Calculated properties

gas-phase reaction TeHF → TeH + F | PBE0-D3(BJ) | Te-F distance to the leaving ligand in the reactant: 1.909 Å | total Wiberg-Mayer bond order to the leaving ligand: 0.68 | relaxed force constant of the bond that breaks: 380 N/m | Bader charge on the leaving ligand in the reactant: -0.67 e | electronic dissociation energy to unrelaxed fragments: 351 kJ/mol